With PET-OMat-S (machine-learned potential), we obtain for Ti3In2 in R-3m a bulk modulus of 95 GPa.
With DFT-r2SCAN, we obtain for In2GaAlO6 in R-3 a bulk modulus of 170 GPa.